Simulation summary

r2SCAN+rVV10 run on C₁₂H₂₄INaO₆ (R3̄, no. 148) finished: maximum phonon frequency = 3118 cm-1, mean vibrational frequency = 1238 cm-1, equivalent Debye temperature for the first phonon frequency moment = 2374 K, largest phonon band gap = 1469 cm-1, zero-point vibrational energy = 230.2 meV atom⁻¹, heat capacity per unit mass at constant volume and 298 K = 0.879 kJ/(kg K)